formula; symmetry; case; functional; remark; orientationally averaged effective hole mass (harmonic average) [m_0]
Cs2AuAs; Cmcm; -; r2SCAN+D3(BJ); -; 0.955
CaTiIrGa; F-43m; -; PBEsol; -; 0.999
Ga4Al2P3As3; Pm; -; PBEsol+D3(BJ); -; 0.188
In2PdHg2Cl8; C2/m; -; rVV10; doubtful; 1.194
GeSSe; I2_12_12_1; -; GLLB-SC; doubtful; 0.635
In2Ga3P4Sb; Cm; +2.4% uniaxial strain along [010], other dimensions held; GAM; -; 0.177
Y2TaNbO8; P2; -; r²SCAN; -; 1.821
C6F6; P2_1/c; -; r2SCAN+D3(BJ); -; 3.922